Simulation summary

Calculations on oxygen vacancy with 2 incorporated fluorine atoms near the interface of amorphous HfO2 on amorphous In2O3 (at a depth of 0.6 Å in amorphous In2O3 from interface 1) with r²SCAN (remark: one site in one model; a metastable level in HSE06; the glass itself may hold the carrier; the same calculation in HSE06 missed its lab check) yield a +1/0 CTL referenced to the VBM of amorphous In2O3 of 0.11 eV.